[PET-MAD-S 1.6 (machine-learned potential)] Mg₂YSi₂ (space group P2/m), Sn-on-Si substitution (Sn_{Si}), 1 out of 12: energy of substitution = 0.47 eV
[r²SCAN+D3(BJ)-ATM] perovskite YTiO₃ (space group Pnma), Cl-on-O substitution (Cl_{O}) (5-fold site), 1 out of 24 (remark: doubtful: it includes the strain energy of another functional's geometry): energy of substitution = 4.85 eV
[r²SCAN] Rb2SiS3 (space group No. 12), K at the Rb position (5-fold site), 1/12 substitution: energy of substitution = 0.08 eV
[r²SCAN+D3(BJ)-ATM] Lu₂ScAlO₆ (space group C2/m), Y-on-Sc substitution (Y_{Sc}), 1 out of 4: energy of substitution = 1.12 eV
[AM05] RbCuO (space group I4/mmm), Cd-on-Cu substitution (Cd_{Cu}), 1 out of 12 (remark: doubtful: it includes the strain energy of another functional's geometry): energy of substitution = 1.12 eV
[MS-B86bl] SrGa₆ (space group P4/mmm), Hg-on-Ga substitution (Hg_{Ga}) (3-fold site), 1 out of 24 (remark: doubtful: it includes the strain energy of another functional's geometry): energy of substitution = -0.03 eV
[r²SCAN] ZrIr₅P (space group P4/mmm), Na-on-Zr substitution (Na_{Zr}), 1 out of 4: energy of substitution = 5.93 eV
[MACE-MPA-0 (machine-learned potential)] LaCuO₃ (space group R3̄c), Br-on-Cu substitution (Br_{Cu}), 1 out of 8: energy of substitution = 2.79 eV
[rev-vdW-DF2] A15 V₃Ge (space group Pm3̄n), Re-on-Ge substitution (Re_{Ge}), 1 out of 8 (remark: doubtful: it includes the strain energy of another functional's geometry): energy of substitution = 0.01 eV
[HSE] LaAs₅ (space group P2₁/m), P-on-As substitution (P_{As}) (5-fold site), 1 out of 30 (remark: doubtful: it includes the strain energy of another functional's geometry): energy of substitution = 0.12 eV
[GGA-PBEsol] FeZn2Al6 (space group P31m), Cd substituting for Zn, 1 in 12: energy of substitution = 0.56 eV
[OFR2] Zr₃Ti₂Sb₃ (space group P6₃/mcm), W-on-Ti substitution (W_{Ti}), 1 out of 8 (remark: doubtful: it includes the strain energy of another functional's geometry): energy of substitution = 2.03 eV
[r²SCAN] CuHg2GaTe4 (space group I-4), Mg substituting for Cu, 1 in 5 (remark: doubtful): energy of substitution = -1.12 eV
[LAK] GeC (space group P3m1), Ga-on-Ge substitution (Ga_{Ge}) (site 5 of 5), 1 out of 15 (remark: doubtful: it includes the strain energy of another functional's geometry): energy of substitution = 0.86 eV
[PET-MAD-S 1.6 (machine-learned potential)] Ti₄AlGeC₂ (space group P6̄m2), Sb-on-Ge substitution (Sb_{Ge}), 1 out of 4: energy of substitution = 0.40 eV
[r²SCAN] Hf₂RuRh (space group Fm3̄m), Pd-on-Rh substitution (Pd_{Rh}), 1 out of 8: energy of substitution = 0.63 eV